{"formula": "α-cristobalite SiO2(101) with 4.9 single silanols per nm²", "case": "C atom (in C9H24HfN3O3; bonded to H, N, C and O) of the adsorbed product of the step O-Hf(NEtMe)3* + O3 → O-Hf(NEtMe)2(NMeCHMe-OOOH)* (earlier: Hf(NEtMe)4 binds at O-H and loses NEtMe as HNEtMe), coverage 0.61 per nm²", "xc": "r2SCAN+rVV10", "remark": "the product may have lower forms", "interatomic distance between bonded C and H atoms [Å]": 1.10, "interatomic distance between bonded C and N atoms [Å]": 1.40, "bonded C–C distance [Å]": 1.51, "interatomic distance between bonded C and O atoms [Å]": 1.52, "vertical distance above the highest heavy atom of the adsorbate-free surface [Å]": 1.7}
{"formula": "IGZO (InGaZnO4)", "sg": "P2/m, #10", "case": "substitutional P impurity at the O site (P_O), with an ordered cation distribution, O site with local environment 3 In + 1 Zn, mean neighbour distance 2.12 Å, net spin moment 0 μB when the charge is +7 and 1 μB when it is +6, in a metastable geometry when it is +6", "xc": "DD-r2SCAN", "remark": "it has rearranged away from the named sites; one charge is never the lowest (negative U); an unsure charge correction; such values missed their lab check", "vertical optical transition energy for electron ionization at q = +6 [eV]": 3.21, "photon energy of vertical emission on hole capture at charge +6, if radiative [eV]": 0.88}
{"formula": "YIrSi", "sg": "Pnma", "case": "r2SCAN structure, axes b < a < c", "xc": "PBEsol + Boltzmann transport with a constant mean free path", "remark": "not checked against measurements", "transverse orbital magnetoresistance Δρ/ρ at Bλ = 100 T nm (averaged over three axes) [%]": 0.47, "transverse orbital magnetoresistance Δρ/ρ at Bλ = 1000 T nm (averaged over three axes) [%]": 24, "longitudinal orbital MR ratio [ρ(B) − ρ(0)]/ρ(0) at Bℓ = 100 T nm, three-axis mean [%]": 0.25, "longitudinal orbital MR ratio [ρ(B) − ρ(0)]/ρ(0) at Bℓ = 1000 T nm, three-axis mean [%]": 11}
{"formula": "amorphous HfF4", "case": "ligand transfer F* + Hhfac → hfac* + HF, which hands hfac to a top Hf atom (originally bonded to 6 F), 1.39 nm² cell", "xc": "r2SCAN+rVV10", "remark": "one site of one small amorphous model; the product has a lower form", "zero-point energy correction to the reaction energy, from separated reactants to separated products [eV]": -0.11}
{"formula": "O-deficient orthorhombic Pca2_1 Hf0.5Zr0.5O2 with uncompensated vacancies on 3.12% of the O sites", "case": "(111) film, biaxial strain ε = +2%, one quasi-random cation arrangement in a Hf16Zr16O62 cell", "xc": "r2SCAN+rVV10", "average Born effective charge of Hf [e]": 5.29, "average Born effective charge of Zr [e]": 5.12, "average Born effective charge of O [e]": -2.69}
{"formula": "layer of adsorbed NH on silicon-terminated NiSi2 (111)", "case": "cell cross-section 1.15 nm^2", "xc": "rev-vdW-DF2", "remark": "not checked against measurements; the surface itself rearranges", "integral formation energy per adsorbate at 12.2 nm⁻², NH3(g)/H2(g) references [eV]": 0.12}
{"formula": "HfAl", "sg": "Cmcm, #63", "case": "0.2 atomic percent excess aluminum", "xc": "PBEsol + transition-state theory with r2SCAN vibrations", "remark": "the same calculation in r2SCAN missed its lab check on diffusion in compounds; a lower path may exist", "Ea(Df.u., ∥ c, 300 °C) for net transport of whole formula units, non-tracer [eV]": 3.91, "log10 of the mass-transport (not tracer) diffusion coefficient of whole formula units in cm²/s at 100 °C along the c axis": -55.0, "log10 of the mass-transport (not tracer) diffusion coefficient of whole formula units in cm²/s at 300 °C along the c axis": -36.8, "log10 of the mass-transport (not tracer) diffusion coefficient of whole formula units in cm²/s at 400 °C along the c axis": -31.7}
{"formula": "gaseous S3⁺", "case": "doublet, rearranged, cation of: trisulfur", "xc": "ωB97X-D3(BJ)", "least positive Hirshfeld charge at a single S center [e]": 0.23, "most positive stockholder (Hirshfeld) charge of any S atom [e]": 0.39, "lowest Hirshfeld spin population on a single S atom": 0.00, "maximum Hirshfeld Nα − Nβ on one S atom": 0.50}
{"formula": "Ta(N(CH3)2)2(NH3) adsorbed on N-terminated ε-TaN(10-11)", "xc": "rev-vdW-DF2", "remark": "this method missed its lab check", "formation energy (reference phases: Ta(s), CH4(g), NH3(g), H2(g)) [eV]": -0.04}
{"formula": "Gd-doped rutile TiO2 with 2 Gd replacing Ti and 1 O vacancy per 16 formula units", "case": "energetically most favorable arrangement found, stress-free (P1), referred to the ideal rutile cell with a ≤ b", "xc": "DFT (PBEsol)", "remark": "not checked against measurements; the rutile cell is partly reconstructed; the rutile cell can't hold a distortion that may lower it; the cell is polar, so this may be a frozen ferroelectric's response; undoped rutile TiO2 comes out much too soft; includes local shifts around the defects", "ionic polarisation (point-charge model, formal valences) [μC cm⁻²]": 13.7}
{"formula": "amorphous Al2O3 with 7.2×10¹⁴ OH/cm²", "case": "reaction AsH3 → AsH2* + H*, lateral cell area 1.11 nm², under 10 Pa of gas", "xc": "transition-state theory on optB88-vdW//r2SCAN+rVV10", "remark": "r2SCAN+rVV10 missed its lab check on sticking probabilities; one patch of a glass that a learned potential made; the product can fall back, so it assumes a further step that takes 1 s; the slab has a lower form; with estimated vibrations", "common logarithm of the net per-site reaction rate in s⁻¹ at 150 °C, competition from other reactions ignored": -26.9, "common logarithm of the net per-site reaction rate in s⁻¹ at 250 °C, competition from other reactions ignored": -23.9, "common logarithm of the net per-site reaction rate in s⁻¹ at 350 °C, competition from other reactions ignored": -21.8, "common logarithm of the net per-site reaction rate in s⁻¹ at 450 °C, competition from other reactions ignored": -20.3}
{"formula": "ruthenium aluminide (RuAl)", "sg": "Pm-3m, #221", "case": "Ru–vacancy pair on the Al sublattice", "xc": "RPBE", "remark": "not checked against measurements; its lowest form is Ru vacancy plus 2 × Ru on Al's site; uses lower magnetic states in which it wasn't relaxed", "Eb for Ru vacancy and 2 × Ru on Al's site (positive if bound) [eV]": 0.70}
{"formula": "gaseous Ga(OEt)3⁺", "case": "doublet, cation of: triethoxogallium", "xc": "ωB97X-D3(BJ)", "Ga partial atomic charge (Hirshfeld) [e]": 0.74, "least positive Hirshfeld charge on one ethoxo ligand [e]": -0.08, "most positive Hirshfeld charge on one ethoxo ligand [e]": 0.40, "Hirshfeld spin population on the Ga atom": 0.02, "lowest Hirshfeld spin population on one ethoxo ligand": 0.00, "highest Hirshfeld spin population on one ethoxo ligand": 0.97}
{"formula": "B3 aluminum arsenide", "case": "substitutional Hf impurity at the Al site (Hf_Al), charge +1, defect conc. 1E20 cm-3, w/o free-carrier scattering", "xc": "HSE06 (partly with r2SCAN force constants) + T-matrix and Boltzmann transport", "remark": "the same calculation in r2SCAN missed its lab check on dopants that give free carriers; the defect's scattering is probably a little low", "lattice thermal conductivity at 300 K with a boundary scattering length of 20 nm [W/mK]": 6.73, "lattice thermal conductivity at 300 K with a boundary scattering length of 100 nm [W/mK]": 12.8, "lattice thermal conductivity at 300 K with a boundary scattering length of 1000 nm [W/mK]": 19.5}
{"formula": "shorted FeCAP made of (001)-oriented Pca21 ZrO2 and W(110) electrodes", "case": "8 cation planes thick, bcc W strained to fit the film, abrupt single-domain model, polarization counted from cubic fluorite, at the interface that the polarization points toward", "xc": "r2SCAN+rVV10", "remark": "not checked against measurements", "areal density of O(film)–W(electrode) contacts [per nm²]": 8.8, "shortest O(film)–W(electrode) distance [Å]": 2.01, "mean separation of film O and electrode W atoms in contact across the interface [Å]": 2.08, "areal density of Zr(film)–W(electrode) contacts [per nm²]": 28.8, "shortest Zr(film)–W(electrode) distance [Å]": 2.84, "mean separation of film Zr and electrode W atoms in contact across the interface [Å]": 3.26}
{"formula": "SiO adsorbed on Mo(110) precovered with 16.9 Si per nm²", "case": "1.12 nm² cell", "xc": "optB88-vdW//rev-vdW-DF2", "remark": "the same calculation in rev-vdW-DF2 missed its lab check on clean surfaces", "surface binding energy of the adsorbate, Eb (negative if bound) [eV]": -2.02, "adsorption energy penalty vs. the clean surface (positive = weaker binding) [eV]": 1.24}
{"formula": "ScRuSi", "sg": "Pnma, #62", "case": "Fuchs–Sondheimer p = 0, no grain-boundary scattering, averaged over orientations", "xc": "r2SCAN + SOC + a Boltzmann size-effect model", "remark": "not checked against measurements; its bulk resistivity comes from a calculation that missed its lab check", "square-wire resistivity at 295 K and 5 nm linewidth [μΩ·cm]": 120, "square-wire resistivity at 295 K and 10 nm linewidth [μΩ·cm]": 103, "square-wire resistivity at 295 K and 20 nm linewidth [μΩ·cm]": 95.0, "square-wire resistivity at 295 K and 50 nm linewidth [μΩ·cm]": 90.4}
{"formula": "Ag in place of one Si atom in the top plane of the Ru/Si-terminated CsCl-type RuSi(110) surface", "xc": "rev-vdW-DF2", "remark": "this method missed its lab check on pure metals", "formation energy of substitutional Ag on the Si site (referenced to the elemental solids) [eV]": 1.42, "solute segregation energy (zero at the corresponding site 4.2 Å deep, negative where this site is more stable) [eV]": -1.42}
{"formula": "gas-phase dissociative ionization e⁻ + Ru(chd)(CO)3 → Ru(CO)3 + chd⁺ + 2 e⁻", "case": "chd: 1,3-cyclohexadiene", "xc": "ωB97M-V//ωB97X-D3(BJ)", "remark": "not checked against measurements", "thermodynamic threshold energy at 0 K [eV]": 10.71}
{"formula": "gaseous GeMe3(OSiH3)", "case": "name: trimethyl(siloxy)germane", "xc": "ωB97M-V//ωB97X-D3(BJ)", "weight of O-centered 2p orbitals in the vertical-ionization hole orbital [%]": 38, "weight of C-centered 2p orbitals in the vertical-ionization hole orbital [%]": 35, "weight of H-centered 1s orbitals in the vertical-ionization hole orbital [%]": 16, "weight of Ge-centered 4p orbitals in the vertical-ionization hole orbital [%]": 5, "RMS radius of the orbital vacated by vertical ionization [Å]": 2.1}
{"formula": "hafnium silicate (HfSiO4)", "sg": "I4_1/amd, #141", "case": "Si monovacancy (V_Si), N↑ − N↓ equivalent to 4 μB at q = +2 and 3 μB at q = +1, higher-lying local minimum at q = +1", "xc": "DFT (r2SCAN)", "remark": "the same atoms are lower as another defect; from an extrapolated curve; such values missed their lab check", "ΔE_rel at q = +2, initial geometry q = +1 [eV]": 1.11}
{"formula": "bare Cu(111) surface", "case": "reaction RuCp2 → C10H9Ru* + H* (by C-H scission; RuCp2 = bis(cyclopentadienyl)ruthenium) at a full inhibitor layer of 3-hexyne (bound by hexyne → C6H9* + ½ H2; 2.7 per nm²), less one molecule per cell,, simulation cell cross-section 1.48 nm²", "xc": "r2SCAN+rVV10", "remark": "an unconfirmed saddle; the inhibitors move aside, over an unknown barrier", "partial charge of the reacting Cu atom at the transition state from Bader analysis [e]": 0.19, "partial charge of the reacting C atom at the transition state from Bader analysis [e]": -0.28, "partial charge of the reacting H atom at the transition state from Bader analysis [e]": -0.09}
{"formula": "Ga-Zn-O in the amorphous phase (Ga:Zn at. ratio 1:1)", "case": "O atom (neighbours Ga at 1.84 Å (which has 3 O), Ga at 1.93 Å (5 O), Ga at 1.97 Å (4 O); 1.97 Å from the defect) at an O vacancy holding one H (charge 0; as H on metal; the missing O was bonded to 3 Ga; nearest metals Ga at 1.8 Å, Ga at 1.9 Å, Ga at 2.3 Å, Zn at 3.1 Å and Zn at 3.2 Å)", "xc": "LAK on r2SCAN geometries", "remark": "not checked against measurements; a learned potential made the glass; this form is never the stable one in HSE06", "contact hyperfine parameter for O-17 [MHz]": -94.0, "¹⁷O hyperfine tensor eigenvalue closest to zero [MHz]": -69.0, "¹⁷O hyperfine principal value (intermediate in magnitude) [MHz]": -70.0, "¹⁷O hyperfine principal value (largest in magnitude) [MHz]": -144}
{"formula": "bare Si(100) in the p(2×2) buckled-dimer reconstruction", "case": "I atom (bonded to Si of the surface; one of 2 alike) of reacted SiI4 (split into I2Si (on Si) and 2 × I (on Si)), adsorbed at a surface density of 0.85 × 10¹⁴ per cm²", "xc": "PBEsol ΔSCF on r2SCAN+rVV10 geometries", "remark": "not checked against measurements; other products may be lower", "I 3d5/2 core-level shift with respect to Si-bound I in gaseous SiI4 [eV]": -2.05}
{"formula": "reaction between adsorbed NH3 and one fluorine adatom giving surface-bound NH2 and HF on the Si-terminated (011) face of MnP-structured RhSi (axes chosen so that b < a < c)", "xc": "rev-vdW-DF2", "remark": "the saddle is mainly another motion than the bond's breaking", "N-H bond length in the transition state (breaking bond) [Å]": 1.61, "transition-state H–F distance for the bond being formed [Å]": 0.99, "magnitude of the TS imaginary frequency with the slab atoms held fixed [cm⁻¹]": 36, "Bader charge on the adsorbate in the transition state (net) [e]": -0.79, "zero-point energy contribution to the forward activation barrier [eV]": -0.08}
{"formula": "pseudomorphic Os on single-layer MoS2", "xc": "DFT (PBEsol)", "remark": "the same calculation in r2SCAN+rVV10 missed its lab check on wetting", "incremental formation energy per atom of layer 1 vs. unstrained bulk metal (negative values indicate wetting) [eV]": 3.68, "ΔE per atom for adding monolayer 2 from unstrained bulk metal [eV]": 0.65, "ΔE per atom for adding monolayer 3 from unstrained bulk metal [eV]": 0.83, "change in surface free energy from the first ML at 0 K, with the metal chemical potential set to the bulk metal [J m⁻²]": 6.90, "mean adatom binding energy in the first ML, gas-phase atom reference (positive = bound) [eV]": 5.78}
{"formula": "pristine Ru(0001)", "case": "Ta atom (bonded to 5 N, and to 2 Ru of the surface) of intact adsorbed Ta(NMe2)5, adsorbed at a surface density of 0.99 × 10¹⁴ per cm²", "xc": "PBEsol ΔSCF on r2SCAN+rVV10 geometries", "remark": "its lab check passed, but had no case like this; its calibration, in a metal, may not carry over; at best metastable, as a reacted form is lower; less sure for a transition metal in a compound", "Fermi-referenced Ta 4f7/2 XPS binding energy calibrated to a single measured peak [eV]": 23.94}
{"formula": "non-crystalline In–Ga–Zn oxide with [In]:[Ga]:[Zn] = 2:1:3", "case": "O atom (bonded to 2 In, 1 Ga and 1 Zn; 3.38 Å from the defect) at interstitial H (charge -1; as H on metal; nearest metals In at 1.7 Å, Ga at 2.6 Å, Zn at 2.7 Å, Ga at 2.8 Å and Zn at 3.1 Å)", "xc": "LAK on r2SCAN geometries", "remark": "such values missed their lab check; a learned potential made the glass; usually not the lowest form at this charge; includes a lasting rearrangement of the glass", "¹⁷O C_Q [MHz]": 1.17}
{"formula": "gaseous B(PH3)", "case": "name: (phosphine)boron", "xc": "PBE0-D3(BJ)//ωB97X-D3(BJ)", "remark": "not checked against measurements; a ground state's spin is unsure", "vertical IE [eV]": 7.26, "adiabatic ionisation energy [eV]": 7.01, "VEA [eV]": 0.51, "AEA [eV]": 0.87}
{"formula": "one K atom on free-standing monolayer GaS with one S vacancy in the upper face", "xc": "r2SCAN+rVV10", "remark": "this method missed its lab check; may not be converged", "penetration transition-state energy vs. free atom [eV]": 1.55, "energy of the penetration transition state referenced to bulk K [eV]": 2.47, "saddle-point energy for permeation through the sheet, relative to an adatom on the pristine sheet [eV]": 2.82}
{"formula": "amorphous TiO2 with 4.1 OH per nm²", "case": "reaction [C4H9S]* + MoO2Cl2 → Cl* + [C4H9S]MoO2Cl at a full inhibitor layer of butanethiol (bound by BuSH + OH* → C4H9S* + H2O; 2.7 per nm²), 1.46 nm² cell", "xc": "rev-vdW-DF2//r2SCAN+rVV10", "remark": "not checked against measurements; one patch of a glass that a learned potential made", "reaction energy to the fully separated products, referenced to the separated reactants [eV]": 0.05}
{"formula": "gaseous RuCl2", "case": "name: ruthenium dichloride", "xc": "ωB97X-D3(BJ)", "r(Ru-Cl) (center to ligand) [Å]": 2.236, "Cl–Ru–Cl angle [degrees]": 180}